| compound | theory | remark | Schottky barrier Φ_n [eV] | Schottky barrier Φ_p [eV] |
|---|---|---|---|---|
| I41md TaAs(101) on P21/m Y2S3(10-1) | r2SCAN+rVV10 with HSE06 band edges | this method failed a lab check: a barrier's change between two metals on one substrate | 0.99 | 1.35 |
| HfSi/Si (110) metal-semiconductor junction, with segregated P | r2SCAN with HSE06 band edges | this method failed its lab check | 0.25 | 0.86 |